DFT results

Formula; Symmetry; Theory; Result
BaMg2Sn2O7; I4/mmm; r2SCAN; "elastic constant (C11) 296 GPa; elastic constant (C12) 98.7 GPa; elastic constant (C13) 89.4 GPa; elastic constant (C33) 251 GPa; elastic constant (C44) 95.8 GPa; elastic constant (C66) 108 GPa"
La8Rh3Ir; Cm; r2SCAN; "mean Bader charge (La) 0.88 e; mean Bader charge (Rh) -1.70 e; mean Bader charge (Ir) -1.97 e"
Rb3GeS3; C2/m; r2SCAN; r2SCAN gap without the coupling 2.77 eV
Fe3NiAs4; Pm; r2SCAN; "nearest neighbours (Fe–As) 2.34 Å; nearest neighbours (Ni–As) 2.37 Å"
Cu2Au3Ga2; C2/m; r2SCAN; "nearest neighbours (Cu–Ga) 2.58 Å; nearest neighbours (Au–Ga) 2.59 Å"
CaBiO(PO4); P-1; r2SCAN; "hole mass (at 10° from c) 1.2 m_e; hole mass (at 12° from [1−10]) 1.8 m_e; hole mass (at 27° from the normal to the bc plane) 6.2 m_e"
potassium tetrafluoroferrate(III); Cmcm; r²SCAN+U; "bulk over shear modulus 1.94; longitudinal sound speed 5.20 km/s; transverse sound speed 2.87 km/s; mean sound speed 3.20 km/s; Debye temperature 384 K; minimum lattice thermal conductivity 0.99 W/(m K)"
ZrNi2Al5; I4/mmm; r2SCAN; "elastic constant (C11) 256 GPa; elastic constant (C12) 56.9 GPa; elastic constant (C13) 79.6 GPa; elastic constant (C33) 235 GPa; elastic constant (C44) 106 GPa; elastic constant (C66) 89.6 GPa"
CaCuSi; Imm2; r2SCAN; "nearest neighbours (Cu–Si) 2.46 Å; nearest neighbours (Ca–Cu) 2.93 Å; nearest neighbours (Ca–Si) 2.95 Å"
FeSCl7; P21/c; r²SCAN+U+rVV10; net moment 0.00 μB per atom
TiCrRh6; P4/mmm; r2SCAN; "plasma frequency 4.53 eV; rms Fermi velocity 3.61 ×10⁵ m/s; resistivity times mean free path 9.71 ×10⁻¹⁶ Ω m²; lowest plasma frequency 3.97 eV; highest plasma frequency 4.79 eV; resistivity times mean free path along best axis 8.93 ×10⁻¹⁶ Ω m²"
CaIrAs; I41md; r2SCAN; resistivity times mean free path along worst axis 43.2 ×10⁻¹⁶ Ω m²
K3CeY2Se6; C2/m; r²SCAN+rVV10; "electrons per atom (filled shells, Se 4p) 4.9; band centre from the valence band top (filled shells, Se 4p) -2.83 eV"
Ni5Rh6Ga; Immm; r2SCAN; "field gradient Vzz (Ga) -2.89 ×10²¹ V/m²; field gradient's asymmetry (Ga) 0.10; quadrupole coupling size (Ga) 12.0 MHz; highest NQR line (Ga) 5.99 MHz"
Au4InGaBi2; P2/m; r2SCAN; states at the Fermi level 0.42 per eV per atom
Rb2HfS4; Pbca; r²SCAN+rVV10; "nearest neighbours (S–S) 2.11 Å; nearest neighbours (Hf–S) 2.47 Å; nearest neighbours (Rb–S) 3.16 Å"